At the HSE12s level, AlB$_{4}$P$_{3}$Sb$_{2}$ (space group R3m) shows a lowest photon energy hν with α ≥ 10 μm⁻¹ of 3.129 eV, a reflectance at 589 nm of 29.24 %, a real part of the complex refractive index at 589 nm of 3.355, an extinction coefficient k at 589 nm of 0.008, a real part of the complex refractive index at 193 nm of 2.115 and an extinction coefficient k at 193 nm of 3.336.

According to r²SCAN, a neutral Ca-on-Y antisite in CaYAgS3 (space group P21/m) (24-atom cell, from the pure elements) has a ΔE$_{f}$ of 1.84 eV.

At the PET-OMat-S (machine-learned potential) level, a Ge$_{Al}$ center (10-fold site) in LaMn$_{4}$Al$_{8}$ (space group C2/m) (on 1 of 16 sublattice sites) (remark: not the ground state) shows a substitution energy E$_{sub}$ of 0.14 eV.

At the LAK level, SrYAgSSe$_{2}$ (space group Cmcm) (remark: doubtful: it includes the strain energy of another functional's geometry) shows an E$_{form}$ of -1.73 eV atom⁻¹.

At the HSEsol+SOC level, a (100) slab of anti-K2NiF4-type K$_{4}$OBr$_{2}$ (5.1-Å-thick slab) (remark: doubtful: it includes the strain energy of another functional's geometry) shows a γ$_{surf}$ of 0.18 J m⁻².

According to rVV10, neutral antisite vanadium on the Mo sublattice (site 2 of 3) in Mo$_{3}$VSe$_{3}$Te$_{5}$ (space group P3m1) (relative to the pure elements, supercell of 36 atoms) has a ΔE$_{f}$ of -0.08 eV.

According to optB88-vdW, a neutral In$_{P}$ center in In$_{2}$GaP$_{2}$As (space group P-3m1) (relative to the pure elements, supercell of 24 atoms) (remark: doubtful: it includes the strain energy of another functional's geometry) has a ΔE$_{f}$ of 0.50 eV.

At the LDA level, a (110) film of WRh$_{8}$ (slab thickness ca. 11 Å, Miller indices {100} in the underlying cubic lattice, Co substitution at the outermost Rh positions) shows a magnetic moment of 0.45 μB/atom.

At the r²SCAN level, a (11-20) slab of SnGe$_{4}$S$_{3}$Te$_{2}$ (space group R3m) (8.1-Å-thick slab) shows a conduction band minimum below the vacuum level of 4.00 eV.

At the r²SCAN level, a Se$_{Te}$ center in Y$_{6}$ZnTe$_{2}$ (space group P-62m) (on 1 of 6 sublattice sites) shows a substitution energy E$_{sub}$ of -0.14 eV.

According to r²SCAN+rVV10, Ru$_{4}$NiGe$_{5}$ (space group C2/m) has a N(E) within ~0.4 eV of E$_{F}$ of 0.519 states/eV per atom.

At the LDA level, a sheet of Mn$_{2}$NiO$_{8}$ (space group P-3) (2-layer) shows a largest local magnetic moment (spin contribution) of 1.250 μB.

According to PET-OMat-S+D3(BJ) (machine-learned potential), a neutral v$_{Te}$ center (site 3 of 9) in InSb$_{5}$Te$_{9}$ (space group P1) (relative to the pure elements, supercell of 30 atoms) has a ΔE$_{f}$ of 1.62 eV.

According to LDA, SrCaMo$_{2}$O$_{8}$ (space group I-4) has a bulk modulus K of 90 GPa.

At the WC level, a Hf$_{Ti}$ center in Heusler TiCu$_{2}$Al (on 1 of 8 sublattice sites) (remark: doubtful: it includes the strain energy of another functional's geometry) shows a substitution energy E$_{sub}$ of -0.01 eV.

At the r²SCAN level, a neutral v$_{Zr}$ center in HfZrNi$_{4}$ (space group F-43m) (24-atom supercell) shows a mean outward NN displacement Δr around the defect of -0.074 angstrom and a maximum displacement of a host atom from its unrelaxed position of 0.534 angstrom.

According to LDA, a S$_{Te}$ center (site 2 of 7) in Sn$_{3}$Ge$_{5}$SeTe$_{7}$ (space group P1) (on 1 of 14 sublattice sites) has a calculated widest DOS gap near the Fermi level E$_{F}$ of 0.210 eV and a calculated energy gap between occupied and unoccupied states of 0.210 eV.

According to PBEsol, a S$_{F}$ center (site 3 of 3) in BaSn$_{2}$F$_{5}$I (space group Pmma) (on 1 of 20 sublattice sites) (remark: doubtful: the moment doesn't fit the electron count, so bands are partly filled on this k-mesh) has a net μ$_{spin}$ per cell of 0.666 μB and a largest local magnetic moment (spin contribution) of 0.095 μB.

According to r²SCAN+rVV10, InNiO$_{3}$ (space group Pnma) has a magnetic moment of 0.20 μB/atom.

At the PBEsol level, a (110) film of Ti2MoMn3 (about 8 Å thick, with Co for the outermost Mn) shows an electron work function of 4.49 eV.

According to HSE06, a (110)-cut slab of ordered Rb0.2K0.8F (t_film ≈ 11 Å, surface ∥ parent {321}_cubic, outermost K → Na) has an ionization potential (IP) of 7.24 eV.

At the PBEsol level, a neutral Ni$_{i}$ center in La$_{2}$Ni$_{4}$AgP$_{3}$ (space group P-4m2) (relative to the pure elements, supercell of 30 atoms) shows a ΔE$_{f}$ of 1.12 eV.

According to r²SCAN+D3(BJ)-ATM, a S$_{N}$ center (next to 3 Sc and 3 Ti) in Sc$_{2}$Ti$_{2}$N$_{3}$ (space group P-1) (on 1 of 15 sublattice sites) (remark: doubtful: it includes the strain energy of another functional's geometry) has a substitution energy E$_{sub}$ of 1.83 eV.

At the PBEsol level, Ir$_{2}$CoPt (space group P4mm) shows a lattice parameter along the a axis of 2.690 angstrom and a lattice parameter c of 7.426 angstrom.